compound; symmetry; theory; remark; ΔEf [eV per atom]
Ba2SnPbO6; P4/mmm; DFT (LDA); doubtful: it includes the strain energy of another functional's geometry; -2.25